Computed values

crystal & space group & method & result & measured \\
\hline
SrF3 & P2_1/m, monoclinic & r2SCAN & mean Bader basin volume (Sr) 15.9 Å³; mean Bader basin volume (F) 13.3 Å³ & - \\
Sc3Co2In4 & P-6, hexagonal & r2SCAN & log moment slope with log volume 1.88; hydrostatic bulk modulus 88.4 GPa & - \\
NaLiPaSe3 & P2_1/m, monoclinic & r²SCAN+rVV10 & largest spin moment within a sphere 0.94 μB & - \\
BaSr2Pt2 & P4/mbm, tetragonal & r2SCAN & colour CIELAB (L*) 73; colour CIELAB (a*) -7; colour CIELAB (b*) 3; colour CIELAB (C*) 8 & - \\
BSeF & P2_1/m, monoclinic & r²SCAN+rVV10 shifted to the HSE06 gap & refractive index at 589 nm (at 23° from a) 1.84; refractive index at 589 nm (at 46° from c) 2.11; refractive index at 589 nm (along b) 2.34 & - \\
MgFe2RuC & P4/mmm, tetragonal & r2SCAN & colour CIELAB (L*) 74; colour CIELAB (a*) -2; colour CIELAB (b*) 1; colour CIELAB (C*) 2 & - \\
epsilon-AuSn2 & - & r2SCAN & colour CIELAB (L*) 87; colour CIELAB (a*) 0.00; colour CIELAB (b*) -1; colour CIELAB (C*) 1 & - \\
CaBi2ScO6 & R3, rhombohedral & r2SCAN & mean Bader charge (Ca) 1.59 e; mean Bader charge (Bi) 2.02 e; mean Bader charge (Sc) 2.09 e; mean Bader charge (O) -1.29 e & - \\
double perovskite Sr2HoRuO6 & - & r²SCAN shifted to the HSE06 gap & refractive index at long wavelengths 2.21; electronic permittivity 4.90; refractive index at 589 nm 2.35; birefringence at long wavelengths 0.023; birefringence at 589 nm 0.048; onset of direct absorption at 1 per μm 2.89 eV & - \\
Ca3Cu2Ga3 & Cmcm, orthorhombic & r2SCAN & mean Bader charge (Ca) 1.33 e; mean Bader charge (Cu) -0.76 e; mean Bader charge (Ga) -0.83 e & - \\
Sr3N2 (strontium nitride) & C2/m, monoclinic & r2SCAN & energy of formation -0.6 eV per atom & Sr3N2 (phase not stated): formation enthalpy -394 kJ/mol (298 K) \\
CuAu6Zn5 & Cmmm, orthorhombic & r2SCAN & wavelength (dip in reflectance) 500 nm; reflectance (dip in reflectance) 57 % & - \\
LaVSi & P4/nmm, tetragonal & r2SCAN & absorption of a small sphere in water (400 to 700 nm) 14 μm²/μm³; absorption of a small sphere in water (700 to 1350 nm) 5.9 μm²/μm³ & - \\
BaNi2As4 & I4/mmm, tetragonal & r2SCAN & resistivity times mean free path along worst axis 34.7 ×10⁻¹⁶ Ω m² & - \\
CdBiSb & P1, triclinic & r²SCAN+rVV10 & width of hyperbolic range 0.00 eV; mean interband ε2 from 800 to 2500 nm 58 & - \\
Sc3Ru2PdGa3 & P-62m & r2SCAN & states at the Fermi level per eV per atom of its element (Sc 3d) 0.66; states at the Fermi level per eV per atom of its element (Ru 4d) 0.67; states at the Fermi level per eV per atom of its element (Pd 4d) 0.16; states at the Fermi level per eV per atom of its element (Ga 4s) 0.037; states at the Fermi level per eV per atom of its element (Ga 4p) 0.54 & - \\
KYMo2O8 & P-3m1 & HSE06 & calculated least direct gap 5.56 eV; calculated band gap with spin-orbit coupling 5.53 eV & - \\
Fe2ZrF8 & C2/m, monoclinic & r²SCAN+U & largest spin moment within a sphere 3.43 μB & - \\
Ti3AuC & Pm-3m & r2SCAN & mean Bader basin volume (Ti) 9.9 Å³; mean Bader basin volume (Au) 29.3 Å³; mean Bader basin volume (C) 13.1 Å³ & - \\
Sr2Au3AlSn4 & P-4m2, tetragonal & r2SCAN & energy of formation -0.5 eV per atom & - \\
Ca2CeThP4 & P2/m, monoclinic & r²SCAN+rVV10 & distance to the next valence band 0.00 eV & - \\
Sr2PdAgN & P4/mmm, tetragonal & r2SCAN & mean Bader basin volume (Sr) 19.2 Å³; mean Bader basin volume (Pd) 25.6 Å³; mean Bader basin volume (Ag) 34.4 Å³; mean Bader basin volume (N) 14.1 Å³ & - \\
RhPt2Zn6 & C2/m, monoclinic & r2SCAN & width of hyperbolic range 0.00 eV; mean interband ε2 from 800 to 2500 nm 33 & - \\
W5RhIr4 & P4/mmm, tetragonal & r2SCAN & unscreened plasma energy of free electrons 7.00 eV; least unscreened plasma energy over polarisations 5.94 eV; lowest plasmon 9.46 eV; sunlight absorbed by an opaque piece 37 %; daylight through a 10 nm film 13 %; width of hyperbolic range 0.00 eV & - \\